Calculated properties

Task: estimate the rev-vdW-DF2 result for Mo3VS8 (P-6m2) (+1.5% biaxial strain in the (0001) plane, other dimensions held).
Answer: density of states within about 0.4 eV of the Fermi level 0.169 states/eV per atom, spin polarisation near the Fermi level -20.81 %, largest spin moment on one atom 0.692 μB, energy relative to the unstrained cell 6.123 meV/atom and mean in-plane stress, positive in tension 3.774 GPa

Task: estimate the SCAN+rVV10 result for BiGe$_{2}$O$_{3}$ (C2/m, no. 12).
Answer: density of states within about 0.4 eV of the Fermi level 0.194 states/eV per atom

Task: estimate the r2SCAN+rVV10 result for HfMo$_{3}$N$_{6}$V$_{2}$ (P3m1, no. 156).
Answer: density of states within about 0.4 eV of the Fermi level 0.435 states/eV per atom

Task: estimate the optB86b-vdW+SOC result for Au$_{2}$Co$_{2}$O$_{6}$Te (C2/m, no. 12) ((010) biaxial strain, ε = +1.5%).
Answer: density of states within about 0.4 eV of the Fermi level 0.556 states/eV per atom, largest spin moment on one atom 2.525 μB and largest orbital moment on one atom, in size 0.213 μB

Task: estimate the r2SCAN-L result for NbS$_{2}$Se$_{6}$Sn$_{3}$ (P3m1, no. 156).
Answer: density of states within about 0.4 eV of the Fermi level 0.226 states/eV per atom

Task: estimate the MS0 result for Nb$_{3}$Pt$_{4}$Si$_{4}$W (Pm, no. 6).
Answer: density of states within about 0.4 eV of the Fermi level 0.510 states/eV per atom

Task: estimate the HSE06 result for C$_{3}$S$_{2}$Ti$_{6}$ (C2/m, no. 12) ((100) biaxial strain, ε = -2%).
Answer: density of states within about 0.4 eV of the Fermi level 0.354 states/eV per atom, energy relative to the unstrained cell 10.52 meV/atom and mean in-plane stress, positive in tension -6.642 GPa

Task: estimate the vdW-DF2 result for Zr3NiLiCuAl3 (P-62c) (at 6 GPa).
Answer: density of states within about 0.4 eV of the Fermi level 0.656 states/eV per atom

Task: estimate the r2SCAN+rVV10 result for PtS$_{10}$W$_{4}$ (C2/m, no. 12).
Answer: density of states within about 0.4 eV of the Fermi level 0.252 states/eV per atom

Task: estimate the WC result for Sr2Cr3As2O2 (I4/mmm) (no spin).
Answer: density of states within about 0.4 eV of the Fermi level 0.999 states/eV per atom

Q: What does r2SCAN give for Cd$_{4}$La$_{3}$Pd$_{8}$Y (R$\bar{3}$m, no. 166)?
A: The density of states within about 0.4 eV of the Fermi level is 0.452 states/eV per atom.

Task: estimate the r2SCAN+D3(BJ) result for AgAl$_{5}$IrY (C2/m, no. 12) (uniaxial strain ∥ [010]: -1%).
Answer: density of states within about 0.4 eV of the Fermi level 0.308 states/eV per atom, energy relative to the unstrained cell 0.695 meV/atom and uniaxial stress, positive in tension -1.375 GPa